Simulation summary

- the third transition state in the aqueous cleavage of the Si-O bond of SiF3-OSi(OH)2F (a cluster model of SiO2) by OH⁻, 3 further explicit waters, etchant at 1 mol/L, associative path; at this point: Si-O forms: ωB97M-V/SMD//B3LYP-D4 WBI(Si–O_leaving) 0.59, IAO charge on the central Si atom 1.98 e, IAO charge on the leaving O -1.04 e, WBI of the forming Si–O bond 0.13
- reaction Ru(acac)3* → Ru(CH3C(O)CHC(CH2)O)(acac)2* + H* on Ru(0001) precovered with 0.6 acac per nm², 1.59 nm² cell, acac: acetylacetonate: harmonic transition-state theory on optB88-vdW//rev-vdW-DF2 (remark: the same calculation in rev-vdW-DF2 missed its lab check on clean surfaces' barriers; any barrier to entering the layer is left out; may be too fast, as any rise to the separated fragments isn't counted) log10 of the reactive sticking probability at 300 °C, assuming no blocking by the layer 0.0